First-principles data

Crystal & Space group & System & Functional & Volume [Å³/atom] \\
\hline
tetragonal Ag$_{2}$HgGeS$_{4}$ & No. 121 & biaxial ε$_{∥}$ = -2%, (001) plane & PET-OMAD-S (machine-learned potential) & 22.1 \\